Computed values

Ti-doped Zn2SnO4 (P4122), 12.5% Ti_Zn, 3.1×10²¹ cm⁻³ (neutral dopant in a periodic supercell, site coordinated by 6 O, undoped r2SCAN lattice parameters, without SOC) was studied in r2SCAN (remark: not checked against measurements; the valence band edge is ill-defined), where its mean energy of the lowest majority-spin Ti d level in the conduction band above the valence band edge equals 2.89 eV, its minimum energy of the lowest spin-majority Ti d level in the CB, measured from the valence band maximum equals 2.69 eV, its top of the lowest spin-majority Ti d-derived band in the CB, measured from the VBM equals 3.06 eV, its occupancy of the lowest majority-spin Ti d level in the conduction band equals 100 % and its fraction on Ti of the lowest Ti d level in the majority-spin conduction band equals 82 %.